{"compound": "SiO2(101) (α-cristobalite, 4.9 single silanols/nm²)", "system": "reaction Al-O-H* + Sn(NMe2)4 → Al-O-Sn(NMe2)3* + HNMe2 (next cycle's ligand exchange; following O-H* + AlMe3 → O-AlMe2* + CH4 and then O-AlMe2* + H2O → O-AlMe(OH)* + CH4 and then O-AlMe(OH)* + H2O → O-Al(OH)2* + CH4; the grafted Al is bonded to one O and one OH of the surface), 1.63 nm² cell", "method": "r2SCAN+rVV10", "remark": "this method missed its lab check on barriers; a barrierless path may exist; a lower path may exist; the starting surface has a lower form", "activation barrier (from the adsorbed state) [eV]": 0.19, "transition-state energy (relative to the separated reactants) [eV]": -1.45, "reverse barrier (from the adsorbed products) [eV]": 0.67, "overall barrier (largest rise from any state to a later one, desorption included) [eV]": 0.87}